First-principles data

When SiH3N(CH3)2 on Ni-terminated δ-Ni2Si(100) (b < a < c setting) with 5.7 Cl nm⁻² preadsorbed (A = 1.05 nm²) is calculated with rev-vdW-DF2 (remark: the layer rearranges into a higher form than its reference, and a lower one may exist; it may split as it lands), the net QTAIM charge on the adsorbate is 0.25 e, the change in surface work function after adsorption is -0.64 eV and the maximum harmonic vibrational wavenumber of the adsorbate is 3024 cm⁻¹.

We ran HSE on the Ca_Al–S_N pair in w-AlN (charge +1, spin 1/2, about Cs symmetry, nucleus: S with 3 Al at 2.18 to 2.19 Å and 1 Ca at 2.47 Å, part of the defect, 3.52 Å from the atom with the most spin) (remark: the isotropic part lacks core polarization) and found that its isotropic component of the sulfur-33 hyperfine interaction is -0.43 MHz and its b(³³S) [A∥ = a + 2b] is 0.41 MHz.

We ran r2SCAN+rVV10 on SiMe3Cl adsorbed on β-Si3N4(0001) with 6.0 Cl and 6.0 NH per nm² (non-dissociative adsorption, θ = 0.67 nm⁻²) and found that its d_min(Cl_ads···Cl_surf), nonbonded is 3.55 angstrom and its largest Si-Cl bond length change, adsorbed minus free molecule is 0.010 angstrom.

We ran HSE06 ΔSCF on r2SCAN geometries on the S_As–Zn_Ga pair in CuAu-type InGaAs2 (In and Ga in alternate (001) planes (the real alloy is mostly random), charge 0, atom: Zn with 3 As at 2.45 to 2.46 Å and 1 S at 2.58 Å, part of the defect) (remark: such values missed their lab check, which had only other elements; one k-point can split like atoms by about 0.3 eV) and found that its Zn 2p BE shift referenced to the zinc-on-gallium defect with charge -1 is 0.51 eV.

We ran r²SCAN on the V_Si–Br complex in Ni3Si (Pm-3m) (Br in 12-fold Ni coordination) and found that its Br vibrational energy ħω (lowest of three modes, frozen host lattice) is 17 meV, its Br vibrational energy ħω (middle of three modes, frozen host lattice) is 17 meV and its ħω_max of the three Br modes (fixed host) is 17 meV.

We ran optB88-vdW on rev-vdW-DF2 geometries on an ordered monolayer of the phosphonic acid C12H27O3P (R-PO(OH)2 → RPO3H* + H*, R = dodecyl, H* on a surface anion) on bare (100) surface of MgO (remark: not checked against measurements; a small difference, which magnifies errors; at one density or more, protons moved, so the layer isn't quite the equation's product; at one density or more, the molecules pull a cation off the surface, and may etch it) and found that its reaction energy per additional molecule as coverage goes from 3.79 to 4.55 nm⁻² (negative if favourable) is -6.3 eV.

When V_C near the SiO2/4H-SiC(1-100) interface (in 4H-SiC, 2.0 Å from interface 1, site coordinated by 4 Si) is calculated with HSE (remark: one site in one model; the defect moves or rebonds away from this site; includes a wider rearrangement of the stack; this method missed its lab check), the Et − Ev (+2/+1), 4H-SiC is 1.53 eV, the E_CBM − ε(+2/+1) in 4H-SiC is 1.61 eV, the (+2/+1) charge transition level above the a-SiO2 VBM is 3.68 eV and the Ec − E(+2/+1), amorphous SiO2 is 3.79 eV.

When BCl3 on clean monoclinic WO3(001) (non-dissociative adsorption, θ = 0.92 nm⁻²) is calculated with r2SCAN+rVV10, the slab deformation energy is 0.78 eV, the adsorbate preparation energy is 1.65 eV, the interaction energy (E_int) of the distorted fragments, adsorbate and surface is -3.50 eV, the dispersion component of the adsorption energy from the nonlocal correlation functional is -0.42 eV, the zero-point vibrational energy difference upon adsorption is 0.02 eV and the maximum harmonic frequency of the adsorbate is 1014 cm⁻¹.

We ran GGA-PBEsol on a single V adatom on Rh(110) (remark: the same calculation in r2SCAN+rVV10 missed its lab check on metal adatoms; the adatom is metastable, as it's lower once it enters or rearranges the surface; functionals disagree on its spin) and found that its E_ads (vs. isolated atom, negative = bound) is -6.334 eV.

When the point defect N_P in Ga3AlP4 (P-43m) (ordered alloy, elemental reference states for all atomic chemical potentials) is calculated with HSE (remark: not checked against measurements), the defect formation energy with EF halfway between the VBM and CBM is 0.98 eV, the thermodynamically stable charge state at EF = E_VBM + Eg/2 is 0.00 e and the energy of formation for net charge 0 with the electron chemical potential at the VBM is 0.98 eV.

We ran r2SCAN+rVV10 on the reaction O-W(NtBu)2(NMe2)* + OH → O-W(NtBu)2(OH)* + NMe2 (ligand's substitution by a radical; following O-H* + W(NtBu)2(NMe2)2 → O-W(NtBu)2(NMe2)* + HNMe2; the grafted W is bonded to one O of the surface) on hydroxylated (101) surface of α-cristobalite SiO2, 4.9 OH nm⁻², all single silanols (surface supercell of 1.63 nm²) and found that its ZPE contribution to the saddle-point energy relative to the separated reactants is 0.06 eV and its change in the reaction energy on including ZPE, for separated reactants going to separated products is -0.01 eV.

When Si2H6(ads) → SiH3SiH2(ads) + H(ads) on TaSi2(10-12) (Si termination, I precoverage 6.5 nm⁻²) (A = 1.53 nm²) is calculated with RPBE//rev-vdW-DF2 (remark: the surface itself rearranges; an adsorbed state may be short-lived; the layer rearranges into a higher form than its reference, and a lower one may exist; the search may have missed a lower arrangement of the layer; the reactant is unbound in this method, so this means little), the activation energy (Ea) relative to the adsorbed reactant state is 1.99 eV.